compound  space group  case  functional  remark  result
the reaction cyclo[CH(O)CH2CH2CHCHCH2CH2CH]* → cod* + O* on Ru(0001)  -  cod: 1,5-cyclooctadiene  non-spin-polarized r2SCAN+rVV10//rev-vdW-DF2  the same calculation in rev-vdW-DF2 missed its lab check; these minima needn't be the lowest  forward barrier from the local minimum just before the transition state 0.440 eV; reverse barrier from the local minimum just after the transition state 1.569 eV
amorphous SiO₂ surface bearing 4.1 OH groups per nm²  -  reaction [C7H17NO2Si]H* + Hf(NMe2)4 → [C7H17NO2Si]Hf(NMe2)3* + HNMe2 (Hf(NMe2)4 = tetrakis(dimethylamido)hafnium) at a full inhibitor layer of (3-aminopropyl)triethoxysilane (bound by APTES + H* → SiC7H18NO2* + C2H6O; 1.4 per nm²), less one molecule per cell,, A = 1.45 nm² per cell  r2SCAN+rVV10  one patch of a glass that a learned potential made; the slab has a lower form  Bader charge of the reacting H atom at the transition state 0.47 e; Bader charge of the reacting Hf atom at the transition state 2.47 e
chlorine impurity at the CSL Σ9 (114)[11̄0] symmetric tilt boundary in fcc iridium  -  replacing the least crowded iridium atom, one solute atom for every 1.25 nm²  r2SCAN  this method missed its lab check  segregation energy from a substitutional site in bulk Ir (negative if bound) -2.15 eV
beta-silicon nitride  -  nearest-neighbor V_N–Hᵢ pair, charge +1, spin 1/2, on the N site with 3 Si at a mean 1.73 Å, about Cs symmetry, nucleus: Si with 3 N at 1.69 to 1.71 Å, 3.1 Å from the atom with the most spin  r2SCAN on HSE06 geometries  this charge is never the stable one  net spin on the atom (in its Voronoi cell) 0.160 electrons
free-standing (1̄11) slab of monoclinic (P21/c) HfO₂ with 6 cation layers  -  bare, doped with 1 Y for Hf and 1 interstitial H per 44 Å² cell, dopants in the middle layers  PBEsol on r2SCAN+rVV10 geometries  not checked against measurements  solution energy (taking up bixbyite Y2O3 and H2O and giving off monoclinic HfO2) 0.125 eV per Y; magnitude of the change on doping in the vacuum-level step 0.13 eV
a 5-atom Ni cluster on bare monoclinic HfO2(-111)  -  lowest form found, unreacted with the surface  rev-vdW-DF2  the same calculation in r2SCAN+rVV10 missed its lab check; rests on an intact structure that is metastable against reacting with the surface  binding energy per atom against isolated adatoms (positive if bound) 1.44 eV; energy to detach one atom as an isolated adatom 1.98 eV
4H-silicon carbide  -  point defect Pdᵢ  DD-RSH-CAM  -  distance from the Pd atom to its nearest neighbour, C (charge +2) 1.84 Å; distance from the Pd atom to its nearest neighbour, C (charge +1) 1.94 Å; distance from the Pd atom to its nearest neighbour, C (charge 0) 1.98 Å
free-standing (101) slab of tetragonal (P42/nmc) HfO₂ with 6 cation layers  -  indexed on a 3.6 × 3.6 × 5.2 Å cell, 1×2 cell, bare, doped with 2 La for Hf and 1 O vacancy per 89 Å² cell, dopants in the second cation layer  LDA on r2SCAN+rVV10 geometries  the same calculation in r2SCAN+rVV10 missed its lab check; the doped film is only metastable; the doped film is only metastable with the dopants in the middle  segregation energy from the film's middle (negative if favorable) -0.603 eV per La
amorphous InGaZnO4 (cooled at 3 K/ps)  -  O atom (bonded to 2 In, 1 Ga and 1 Zn at 1.88 to 2.26 Å), defect-free, quenched sample 2  LAK on r2SCAN geometries  such values missed their lab check; a learned potential made the glass  quadrupole coupling C_Q of ¹⁷O -2.90 MHz
Ne/1H-MoS₂ (one Ne atom, free-standing monolayer, one top-side V_S)  -  at the saddle point for passage through the sheet  r2SCAN+rVV10  within the noise  real wavenumber along the path with the sheet held still 60 cm-1
β-Ga2O3  C2/m  W on Ga's site, charge +3, on the Ga site with 6 O at 1.94 to 2.07 Å, atom: O with 1 W at 1.86 Å and 2 Ga at 1.94 to 2.19 Å, 1.9 Å from the defect  r2SCAN  -  Bader charge of O (ground state) -1.15 e; change in the Bader charge of O (from the perfect crystal) 0.15 e
gaseous Ir(MeCp)  -  name: (methylcyclopentadienyl)iridium  ωB97M-V//ωB97X-D3(BJ)  the singlet is spin-contaminated, so the true gap is probably about twice this  electronic energy of the singlet relative to the triplet 0.23 eV
aqueous oxidation of the Si-P bond of SiH2(OH)-PH2 (a cluster model of phosphorus-doped silicon) by peracetic acid  -  3 additional explicit water molecules, 1 M etchant, stepwise oxidation  ωB97M-V/SMD//B3LYP-D4  this method missed its lab check; no saddle was found, so a constrained structure stands in for it  electronic energy of the third transition state relative to the separated reactants (Si-O breaks and H transfer) -318.1 kJ/mol
IrCl adsorbate on the Al/Ir-terminated IrAl(110) facet  -  -  r2SCAN+rVV10//rev-vdW-DF2  the same calculation in rev-vdW-DF2 missed its lab check  formation energy (against Ir(s), HCl(g) and H2(g)) 0.11 eV
bcc Mo(211) roughened by 0.5 monolayer of its own atoms on random lattice sites  -  2-sample average, 146 Å² lateral cell  PBEsol + Boltzmann transport  the same calculation in r2SCAN missed its lab check  diffuseness 1 - p of electron scattering (share of drift momentum lost, 0 if specular) 0.782; added resistivity times thickness per surface of a thick film (averaged over current directions) 8.72 μΩ cm nm; added resistivity times thickness per surface of a thick film (current along [1-1-1]) 7.50 μΩ cm nm; added resistivity times thickness per surface of a thick film (current along [01-1]) 9.93 μΩ cm nm
CCHCHCO on the (211) surface of rhodium  -  -  r2SCAN+rVV10//rev-vdW-DF2  the same calculation in rev-vdW-DF2 missed its lab check; the slab's lower magnetic state isn't used  formation energy (against CH4(g), H2O(g) and H2(g)) 4.39 eV